{"formula": "α-cristobalite SiO2(101) with 4.9 single silanols per nm²", "case": "band of the O-H stretch of weakly hydrogen-bonded OH bonded to Si and Sn (one mode per cell) at the reacting site after the step Sn-O-H* + HfCl4 → Sn-O-HfCl3* + HCl (earlier: SnCl4 binds at O-H and loses Cl as HCl, then H2O replaces the grafted group's Cl with OH, releasing HCl (three times)), 1.6 nm² cell", "xc": "rev-vdW-DF2", "remark": "such values missed their lab check in r2SCAN+rVV10; the product may have lower forms", "harmonic vibrational wavenumber ν̃ [cm⁻¹]": 3357}
{"formula": "wurtzite gallium nitride", "case": "Cd_{Ga} defect, charge 0, spin 1/2, about Cs symmetry, nucleus: N with 3 Ga at 1.94 to 1.95 Å and 1 Cd at 2.26 Å, with the most spin", "xc": "r2SCAN on HSE06 geometries", "remark": "in a test radical the isotropic part was over 25% off the all-electron value", "isotropic part of the nitrogen-14 hyperfine tensor [MHz]": 24.2, "¹⁴N dipolar HFCC A_dip (A∥ = A_iso + 2A_dip) [MHz]": 17.9}
{"formula": "zirconium disilicide", "sg": "Cmcm", "case": "diffusion of interstitial Fe, axis convention c < a < b", "xc": "optB86b-vdW on r2SCAN geometries", "transition-state iron magnetic moment [μ_B]": 0}
{"formula": "pristine (-111) facet of m-HfO2", "case": "surface Hf atom (bonded to 6 O, and to O of the adsorbate; 1.1 Å below the adsorbate-free surface's top heavy atom) beside intact adsorbed SiMe3(OMe), at a coverage of 0.76/nm²", "xc": "r2SCAN on r2SCAN+rVV10 geometries", "ground-state QTAIM charge of Hf [e]": 2.67, "Bader charge of Hf with the core hole (hole charge included) [e]": 2.80}
{"formula": "amorphous indium-gallium oxide (1:5 In:Ga)", "case": "Ga atom (bonded to 4 O; 2.82 Å from the defect) at interstitial H (charge -1; as a hydroxyl; nearest metals Ga at 2.5 Å, Ga at 2.6 Å, Ga at 2.8 Å, Ga at 3.0 Å and Ga at 3.2 Å)", "xc": "r²SCAN", "remark": "such values missed their lab check; a learned potential made the glass; metals trap two of the electrons, and in HSE06 such forms are almost never as stable as charge +1; includes a lasting rearrangement of the glass", "gallium-71 quadrupolar coupling C_Q [MHz]": 12.0, "η (EFG)": 0.16}
{"formula": "beta-Ga2O3", "sg": "C2/m", "case": "Fe on Ga's site next to N on O's site, charge +1, spin 5/2, on the Ga site with 6 O at a mean 2.00 Å and the O site with 3 Ga at a mean 1.87 Å, about Cs symmetry, nucleus: Ga with 4 O at 1.83 to 1.86 Å, 3.34 Å from the atom with the most spin, mean of 2 alike", "xc": "PBEsol on HSE06 geometries", "⁶⁹Ga quadrupolar coupling constant C_Q [MHz]": 15.5, "Voronoi spin population of the atom [electrons]": 0.010}
{"formula": "wurtzite-phase Al0.67Sc0.33N(0001) layer between two tungsten (110) contacts held at the same potential", "case": "8 cation planes thick, ordered alloy with zigzag chains of the rarer cation, bcc W strained to fit the film, abrupt single-domain model, with 1 N added for each outermost cation at its top interface", "xc": "PBEsol on r2SCAN+rVV10 geometries", "remark": "not checked against measurements; an electrode reconstructed; such voltages were far off in lab checks, mostly with the wrong sign", "built-in bias from the top-minus-bottom electron barrier difference at zero electric displacement [V]": 0.91}
{"formula": "a-InGaZnO (In:Ga:Zn = 4:1:1)", "case": "In atom (bonded to 6 O; 3.72 Å from the defect) at interstitial H (charge -1; as H on metal; nearest metals Ga at 1.6 Å, In at 2.8 Å, In at 3.1 Å, In at 3.3 Å and Ga at 3.3 Å)", "xc": "LAK on r2SCAN geometries", "remark": "such values missed their lab check, which had only other elements; a learned potential made the glass; usually not the lowest form at this charge", "¹¹⁵In nuclear quadrupole coupling constant (C_Q) [MHz]": -215}
{"formula": "amorphous Ga-Zn oxide (Ga:Zn = 2:1)", "case": "Zn atom (bonded to 4 O; 4.00 Å from the defect) at interstitial H (charge -1; as a hydroxyl; nearest metals Ga at 2.5 Å, Ga at 2.7 Å, Ga at 3.1 Å, Ga at 3.3 Å and Ga at 3.3 Å)", "xc": "LAK on r2SCAN geometries", "remark": "such values missed their lab check; a learned potential made the glass; metals trap two of the electrons; includes a lasting rearrangement of the glass", "⁶⁷Zn quadrupolar coupling constant C_Q [MHz]": -17.8}
{"formula": "amorphous indium-zinc oxide (1:1 In:Zn)", "case": "Zn atom (bonded to 4 O; 3.26 Å from the defect) at an O vacancy with one H 4.2 Å away (charge +1; as H on metal; the missing O was bonded to 3 In and 1 Zn; the metals nearest to the vacant site are In at 2.0 Å, In at 2.3 Å, In at 2.5 Å, Zn at 2.6 Å and Zn at 2.6 Å)", "xc": "LAK on r2SCAN geometries", "remark": "such values missed their lab check; a learned potential made the glass", "⁶⁷Zn quadrupolar coupling constant C_Q [MHz]": -19.9}
{"formula": "clean Al(111)", "case": "ordered monolayer of the sulfonic acid C6H6O3S (R-SO3H → RSO3* + ½ H2, R = phenyl), grafting density 4.15 molecules/nm², 2 per simulation cell", "xc": "rev-vdW-DF2", "remark": "not checked against measurements; a thicker slab binds a little more weakly", "energy of reaction per attached molecule starting from the unfunctionalised substrate and the gas (negative if downhill) [eV]": -2.24, "monolayer formation energy per unit area from the uncoated surface and the gas (negative if favourable) [eV/nm²]": -9.3}
{"formula": "Ta2N", "sg": "P-31m", "case": "Hf on Ta's site, rich limits set by the pure elements or spontaneous vacancies, ignoring other compounds", "xc": "RPBE on r2SCAN geometries", "remark": "not checked against measurements", "Hf impurity formation energy in the Ta-rich limit, referenced to bulk Hf [eV]": -0.59, "Hf impurity formation energy in the N-rich limit, referenced to bulk Hf [eV]": -1.77}
{"formula": "ZrAl3", "sg": "I4/mmm", "case": "(110) surface, D023 structure, 17.0 Å slab, relaxed in the 1×1 cell, a cut that shares one atomic plane's atoms between the two sides, with Al outermost on both sides, for the Zr atom 1.22 Å below the outermost atom", "xc": "r²SCAN", "remark": "r2SCAN probably overstates the clean faces' magnetism", "out-of-plane displacement Δz from the bulk site (positive outward) [angstrom]": -0.03, "in-plane shift Δr_∥ from the bulk lattice site [angstrom]": 0.07, "q_Bader [e]": 0.89, "d_min(Zr-Al) [angstrom]": 2.795}
{"formula": "monoclinic zirconia", "case": "Cl_{O}-F_{i} pair, lowest formation energy configuration for each q", "xc": "HSE", "remark": "not checked against measurements", "defect relaxation volume for q = 0 [Å3]": 7.5, "dE_f/dε for biaxial strain in the (001) plane, tension positive, q = 0 [meV/%]": -146, "formation energy change per unit tensile strain under [100] uniaxial stress, defect charge 0 [meV/%]": 3}
{"formula": "Ti replacing Ru at the Σ9 (221) symmetric tilt boundary about [1-10] in CsCl-type RuAl", "case": "areal solute density 1/0.80 nm⁻²", "xc": "r²SCAN", "remark": "not checked against measurements; the fracture surfaces are metastable", "Rice-Wang ΔW_sep per solute, most favorable free-surface site on either side of the fracture (< 0 embrittling) [eV]": -0.25, "change in the Griffith work of interfacial separation due to the solute (most stable site on either fracture surface) [J m-2]": -0.05, "free surface segregation energy E_seg (bulk RuAl substitutional reference, solute in its lowest-energy site on either fracture surface, exothermic negative) [eV]": -1.19}
{"formula": "H-saturated Si(100)-2×1 (two H per dimer, one on each Si)", "case": "band of the antisymmetric C-H stretch of CH3 bonded to O (6 modes per cell) at the reacting site after the step Si-H* + Hf(OMe)4 → Si-Hf(OMe)3* + MeOH, 1.2 nm² per periodic cell", "xc": "GGA-PBEsol", "remark": "not checked against measurements; the product may have lower forms", "IR intensity per cell from the dynamic dipole normal to the surface [km/mol]": 45}